First-principles data

Within DFT (LDA), tetragonal RuNi3Cu4 in No. 115 is found to have a net magnetization of 0.0 μB per atom.
Within PBEsol+SOC, rhombohedral RbErS2 in No. 166 (at 6 GPa) is found to have a net magnetization of 0.7 μB per atom.
tetragonal K2MoOCl5 in No. 107 (-3% uniaxial strain along [100], other dimensions held) was studied in DFT (r2SCAN), where its net magnetization equals 0.1 μB per atom.
Within DFT (LDA), tetragonal FeCuGa2 in No. 123 is found to have a net magnetization of 0.3 μB per atom.
Within DFT (r2SCAN), tetragonal Co3Ni in No. 123 is found to have a net magnetization of 1.6 μB per atom.
hexagonal CoNiPt2 in No. 187 was studied in hybrid DFT (HSE06), where its net magnetization equals 1.0 μB per atom.
rhombohedral Ti4CrC2N3 in No. 160 was studied in hybrid DFT (HSE06), where its net magnetization equals 0.2 μB per atom.
tetragonal Ir5CoAl4 in No. 123 was studied in SOGGA11, where its net magnetization equals 0.3 μB per atom.
Within DFT (r2SCAN), rhombohedral Ba3Ce4O9 in No. 146 is found to have a net magnetization of 0.2 μB per atom.
Within DFT (r2SCAN), hexagonal RbTiBr3 in No. 194 (-0.8% biaxial strain in the (11-20) plane) (remark: doubtful: the k-mesh, or the interpolation on it, may be too coarse) is found to have a net magnetization of 0.3 μB per atom.
tetragonal LaMnAl6 in No. 123 (on the lattice of SrMnAl6) was studied in DFT (LDA), where its net magnetization equals 0.3 μB per atom.
SrMnCl4 in P2/m (spins up-up-down) was studied in PBEsol+SOC, where its net magnetization equals 0.3 μB per atom.
Within r2SCAN+rVV10, orthorhombic CrPd3As2 in No. 72 is found to have a net magnetization of 0.4 μB per atom.
Within r2SCAN+rVV10, monoclinic U2N3I3 in No. 6 is found to have a net magnetization of 0.0 μB per atom.
Within rVV10+SOC, monoclinic Pt2VS6 in No. 12 is found to have a net magnetization of 0.1 μB per atom.
Within DFT (r2SCAN), tetragonal Ti2CrIr2CuGa2 in No. 115 (+1% uniaxial strain along [100]) is found to have a net magnetization of 0.2 μB per atom.
hexagonal ZrMn6GaSn5 in No. 187 was studied in HSE12s, where its net magnetization equals 1.8 μB per atom.
Within DFT (r2SCAN), LiCoF4 in Cmmm (remark: not the ground state) is found to have a net magnetization of 0.0 μB per atom.
cubic Pb2RuBiO6 in No. 225 was studied in DFT (r2SCAN), where its net magnetization equals 0.3 μB per atom.
tetragonal MnFeNi4Ga2 in No. 123 (+3% uniaxial strain along [001]) was studied in HISS (remark: doubtful: it relaxed to a cell whose proportions differ from the given one's by over 8%), where its net magnetization equals 1.2 μB per atom.
Within r2SCAN+rVV10, tetragonal K3MnCl5 in No. 140 is found to have a net magnetization of 0.6 μB per atom.
Within r2SCAN+SOC, orthorhombic Mn2Li3Au3 in No. 47 (remark: not the ground state) is found to have a net magnetization of 1.1 μB per atom.
cubic NbVBr6 in No. 225 (at 3 GPa) was studied in DFT (LDA), where its net magnetization equals 0.2 μB per atom.
monoclinic CrHfCN in No. 14 was studied in DFT-PBEsol (remark: doubtful: it relaxed to a cell whose proportions differ from the given one's by over 8%), where its net magnetization equals 0.3 μB per atom.